First-principles data

hydroxylated (0001) surface of α-Al2O3 with a bridging OH density of 15.3 nm⁻², surface O atom (bonded to 2 Al, and to N of the adsorbate; accepting an H bond from O; 0.1 Å below the adsorbate-free surface's top heavy atom) beside reacted NH (turned into NH2 (with H from the slab, on O)), coverage 0.73 per nm² | r2SCAN on r2SCAN+rVV10 geometries (remark: other products may be lower) | O Bader charge (ground state) -1.03 e | O Bader charge (core-hole state, incl. hole charge) -0.59 e
BN (F-43m, no. 216), point defect Na_B, charge -2, no free-carrier scattering | r2SCAN + T-matrix and Boltzmann transport (remark: this method missed its lab check on dopants that give free carriers; the defect's scattering is probably a little low) | defect concentration for a 10% reduction in lattice thermal conductivity at 300 K 3.5e+18 cm^-3 | defect concentration for a 50% reduction in lattice thermal conductivity at 300 K 6.2e+19 cm^-3
gas-phase reaction InH2Cl⁻ → InHCl⁻ + H | ωB97M-V//ωB97X-D3(BJ) (remark: not checked against measurements) | energy change on dissociation at 0 K 1.81 eV
bare W(110), C atom (bonded to 3 C and Ru; one of 3 alike) of intact adsorbed (2,4-dimethylpentadienyl)(ethylcyclopentadienyl)ruthenium, coverage 0.88 per nm² | r2SCAN ΔSCF on r2SCAN+rVV10 geometries (remark: its lab check passed, but had no case like this; partly dissociated, with a bond stretched by over 18%) | C 1s core-level binding energy (CLBE, Fermi-level reference, aligned to one measured peak) 284.95 eV
the reaction RuH(PF2)(PF3)* → RuH(PF2)* + PF3* on Ru(0001) | rev-vdW-DF2 (remark: this method missed its lab check; an earlier saddle may be higher) | Ea from the adsorbed reactant 0.41 eV
substrate-free Hf0.5Zr0.5O2 film with a thickness of 6 cation layers, cut parallel to the (010) plane of the polar Pca21 crystal, polar axis c, Hf and Zr in alternate planes, with 2 HF taken up on each face per 27 Å² cell | r2SCAN+rVV10 (remark: the same calculation in HSE06 missed its lab check; sensitive to the arrangement of H; the k-mesh can miss a band edge) | ionization energy (IE) from the bulk VBM to the mean vacuum level of the two faces 7.93 eV
the gas-phase reaction GeMe3(OEt) → GeMe3(OH) + C2H4 | ωB97M-V//PBE0-D3(BJ) (remark: not checked against measurements) | one-step activation enthalpy at 298 K 262.9 kJ mol⁻¹ | GTS − G_reactants at 298 K and 1 bar, single step 261 kJ mol⁻¹ | GTS − G_reactants at 500 K and 1 bar, single step 260 kJ mol⁻¹ | GTS − G_reactants at 700 K and 1 bar, single step 258 kJ mol⁻¹
N_O in the TiN(001)/a-ZrO2/TiN(001) stack with 5.2 excess O per nm², 2.0 Å from the electrode's outer plane at interface 1, at a site bonded to 1 Ti + 2 Zr, 8.6×10¹³ per cm² | HSE06 (remark: one site in one model; only its sign was checked against measurements) | electron barrier shift (positive for an increase in effective work function) 0.11 eV
zinc-blende-type Al0.75Sc0.25N alloyed with Y at a cation fraction of 8.33%, stress-free, one quasi-random Al32Sc12Y4N48 cell | r2SCAN+rVV10 | average effective coordination number of N 3.7 | d_mean(N), bond length 1.956 Å
4H-SiC (P6_3mc, no. 186), point defect Co_i | r2SCAN with HSE06 band edges (remark: a lower state may be missing) | lowest stable net charge -1 e
the 180° domain wall on (21-30) in wurtzite Al0.917Y0.083N, an IDB* with a kink every 2½ cells, whose step moves those kinks, one random arrangement of 216 sites | LDA on r2SCAN+rVV10 geometries (remark: not checked against measurements) | domain wall formation energy (DWE) 268 mJ/m²
In-site-doped In2O3 (Ia-3) with [Ti]/([Ti] + [In]) = 3.12% (9.5×10²⁰ cm⁻³), periodic array of neutral dopants, site beside 6 O, at the undoped r2SCAN lattice, site symmetry 2 | r²SCAN (remark: not checked against measurements; another form is close in energy, and other methods may prefer it) | ratio of linear lattice strain to dopant concentration, ε/N -0.83 Å³ | computed band gap change due to dopant-induced lattice strain alone 0.014 eV
amorphous InGaZnO4 (a-InGaZnO4), O atom (bonded to 1 In, 1 Ga and 2 Zn; 3.37 Å from the defect) at an O vacancy (charge +2; the missing O was bonded to 1 In, 1 Ga and 1 Zn; nearest metals In at 2.1 Å, Zn at 2.2 Å, Ga at 2.4 Å, Zn at 2.9 Å and Zn at 3.0 Å) | LAK on r2SCAN geometries (remark: such values missed their lab check; a learned potential made the glass) | electric quadrupole coupling constant C_Q of the O-17 nucleus 1.83 MHz
zincblende AlP (F-43m, no. 216), point defect S_P, charge +1, no free-carrier scattering | PBEsol (partly with r2SCAN force constants) + T-matrix and Boltzmann transport (remark: the same calculation in r2SCAN missed its lab check on dopants that give free carriers; the defect's scattering is probably a little low) | lattice thermal conductivity at 300 K for a defect concentration of 1 × 10¹⁷ cm⁻³ 82.6 W/(m·K) | phonon heat conductivity for 1 × 10¹⁸ defects per cubic centimetre at 300 K 82.6 W/(m·K) | κ_lat(300 K) at a defect concentration of 1×10¹⁹ cm⁻³ 82.2 W/(m·K) | phononic thermal conductivity at 300 K with 1 × 10²⁰ defects per cubic centimeter 78.3 W/(m·K) | kL (300 K, defect conc. 1e21 cm⁻³) 59.3 W/(m·K)
wurtzite AlN co-doped with Sr (25% of cation sites) and Zr (25% of cation sites), stress-free, one quasi-random Al24Sr12Zr12N48 cell, single domain | r2SCAN+rVV10 (remark: this method missed its lab check) | piezoelectric modulus d33 27.4 pm/V | piezoelectric modulus d31 -9.6 pm/V | piezoelectric modulus d15 -5.5 pm/V | d33,f of a substrate-clamped film along the c axis 14.23 pm/V
aqueous-phase reaction of HF2⁻ with SiF3-SiH3 (Si cluster model) that breaks the Si-Si bond, 3 further explicit waters, etchant at 1 mol/L, associative path | r2SCAN-D4/SMD//B3LYP-D4 (remark: this method missed its lab check; the change with temperature is unreliable) | log10 of the reaction rate per bond in 1/s from the Eyring equation at 80 °C with 1 M etchant 5.0
wet-etch step in which acid hydrolysis with H3O⁺(aq) breaks the B-O bond of B(OH)2-OSi(OH)3 (model cluster for borosilicate glass), 1 further explicit water, etchant at 1 mol/L, associative path | r2SCAN-D4/SMD//B3LYP-D4 (remark: this method missed its lab check; the change with temperature is unreliable; with so few waters the separated reactants lie too high, so the etchant seems too reactive) | log10 of the reaction rate per bond in 1/s from the Eyring equation at 80 °C with 1 M etchant 0.8 | log10 of the reaction rate per bond in 1/s from the Eyring equation at 160 °C with 1 M etchant 1.5
rutile SnO2 (P4_2/mnm, no. 136), V_O–N_O pair, charge +2, spin 1/2, about C2v symmetry, nucleus: O with 3 Sn at 2.04 to 2.11 Å, 2.85 Å from the atom with the most spin, mean of 4 alike | HSE06 | ¹⁷O A-tensor eigenvalue of smallest magnitude 1.27 MHz | ¹⁷O HFC principal value Aii (second largest in magnitude) 2.26 MHz | ¹⁷O principal hyperfine coupling constant (largest in magnitude) -8.35 MHz | A_iso^core(¹⁷O) 2.10 MHz
beta-Ga2O3, point defect N_O, on the O site with 3 Ga neighbours at a mean 1.87 Å, net spin 0 μB at charge +1 and 1 μB at charge 0 | r²SCAN | mass-weighted lattice relaxation ΔQ between the +1 and 0 charge states 4.09 amu^½ Å | maximum atomic displacement between charge states +1 and 0 0.57 Å
ordered In0.125Al0.875N (Cm, no. 8), point defect B_N, an ordered alloy, on the 2a site with 4 Al neighbours at a mean 1.94 Å | HSE06 | emission bandwidth at 300 K for hole capture by a center of charge -1 0.57 eV
oxygen-deficient Ga-doped rutile TiO2 (2 Ti-site Ga and 1 O vacancy in 8 f.u.), lowest arrangement found, (110) film at -2% biaxial strain, space group Cm | r2SCAN+rVV10 (remark: not checked against measurements; for one orientation of the dopants) | effective CN of Ti atoms 5.5 | maximum Ti displacement from the ideal position 0.32 Å | maximum O displacement from the ideal position 0.20 Å
a-InGaZnO (In:Ga:Zn = 1:4:1), In atom (neighbours O at 2.07, 2.08, 2.12, 2.20 and 2.31 Å; nearest metal Zn at 2.89 Å; 4.87 Å from the defect) at an O vacancy (charge +1; the missing O was bonded to 1 In and 2 Ga; nearest metals Ga at 1.7 Å, In at 2.2 Å, Ga at 2.7 Å, In at 3.4 Å and Ga at 3.4 Å) | r²SCAN (remark: a learned potential made the glass; this form is never the stable one in HSE06) | s-orbital spin population in the atom's PAW sphere 0.003 electrons | p-projected spin density integrated over the atomic PAW sphere 0.000 electrons | local d spin magnetization in the PAW sphere 0.000 electrons
gaseous Mo(PF3)3⁻, doublet, anion of: tris(trifluorophosphine)molybdenum | ωB97X-D3(BJ) | stockholder (Hirshfeld) charge on Mo 0.00 e | least positive Hirshfeld charge on one trifluorophosphine ligand -0.35 e | most positive Hirshfeld charge on one trifluorophosphine ligand -0.32 e | Hirshfeld Nα − Nβ for the Mo atom 0.72 | lowest Hirshfeld spin population on one trifluorophosphine ligand 0.05 | highest Hirshfeld spin population on one trifluorophosphine ligand 0.18
amorphous Y2Si2O7, reaction Y-O + HF → Y-F + H-O of one molecule with one Y-O bond, at one 2.19 Å bond picked as typical, with the attacked Y bonded to 7 O, and the leaving O to 1 Si and 2 Y at angles of 97° and 123° to the bond | r2SCAN+rVV10 (remark: this method missed its lab check on reaction energies; a learned potential made the glass; other bonds change too; the search is unsure in glasses with a metal; the molecule falls apart with no barrier; the attacked bond doesn't fully break) | product-state energy with the free molecule plus empty glass as the zero of energy (negative = more stable) -0.61 eV
gaseous pyrrolidine⁺, doublet, cation of: pyrrolidine | ωB97X-D3(BJ) | least positive Hirshfeld partial charge among the CH2 groups 0.11 e | Hirshfeld charge of the most positive CH2 group 0.24 e | net Hirshfeld charge on the NH fragment 0.31 e | lowest spin population on any one CH2 group from Hirshfeld analysis 0.01 | maximum Hirshfeld spin population on a single CH2 group 0.15 | Hirshfeld spin population of the NH fragment 0.69
Ru at the Rh(111)/β-Si3N4(0001) coincidence interface, one solute atom per 1.56 nm², matched at 25:3 surface cells, rotated by 30°, Si3N4 strained by 2% and 2% | PBEsol (remark: not checked against measurements; an idealized interface, with no sites tried inside the Si3N4) | energy change on moving the solute from a substitutional site in bulk Rh to the most stable segregation site -0.08 eV
first transition state for Si-N bond cleavage in the silicon nitride cluster model Si(NH2)(OH)2-N(SiH3)2 by HF in water, 3 further explicit waters, etchant at 1 mol/L, associative path; at this point: Si-F forms | ωB97M-V/SMD//B3LYP-D4 | Wiberg bond order (WBO) of the silicon–nitrogen bond to the leaving group 0.70 | intrinsic atomic orbital partial charge on the central silicon atom 1.85 e | leaving N atom charge (IAO) -1.34 e | Wiberg bond index of the forming Si–F bond 0.20
wurtzite AlN co-doped with Ga (12.5% of cation sites) and La (12.5% of cation sites), stress-free, one quasi-random Al36Ga6La6N48 cell | r2SCAN+rVV10 | average effective coordination number of N 3.6 | d_mean(N), bond length 1.922 Å
TaF5 adsorbed on bare TiN(100), coverage 0.86 per nm², intact | vdW-DF2 (remark: the same calculation in r2SCAN+rVV10 missed its lab check; counts from the monomer, though the vapour can be largely dimers) | electronic adsorption energy ΔE_ads, exothermic negative -3.13 eV
2H-WS2 (space group P63/mmc) with P replacing 1.56% of the S atoms (5.7×10²⁰ cm⁻³), bulk layered crystal, periodic array of neutral dopants, at the undoped r2SCAN+rVV10 lattice, no spin-orbit coupling | r2SCAN on r2SCAN+rVV10 geometries (remark: not checked against measurements) | computed band gap Eg of the undoped host 1.149 eV
non-crystalline Ga-Zn oxide of metal composition Ga:Zn = 5:1, Zn atom (bonded to 5 O; 3.54 Å from the defect) at an O vacancy (charge +2; the missing O was bonded to 2 Ga and 2 Zn; nearest metals Ga at 2.2 Å, Ga at 2.4 Å, Zn at 2.5 Å, Zn at 2.7 Å and Ga at 3.0 Å) | r²SCAN (remark: such values missed their lab check; a learned potential made the glass; includes a lasting rearrangement of the glass) | C_Q(⁶⁷Zn) 21.1 MHz | quadrupolar asymmetry parameter ηQ 0.15
the gas-phase dissociation B(vinyl)3 → B(vinyl)2 + C2H3 | B2GP-PLYP-D3(BJ)//ωB97X-D3(BJ) (remark: not checked against measurements; spin-contaminated) | D_0 4.65 eV